DFT results

- monoclinic hafnium oxide (space group P2₁/c, monoclinic), Hᵢ–Ba(Hf) pair, M_tot = 1 μ_B at q = 0, M_tot = 0 μ_B at q = -1, metastable state at q = -1: r2SCAN (remark: one charge is never the lowest (negative U); the host also self-traps holes; from an extrapolated curve; such barriers missed their lab check, and real ones can be far lower) classical hole capture barrier at charge -1 from the configuration coordinate diagram 0.01 eV, Eb (Marcus), hole capture, q = -1 0.04 eV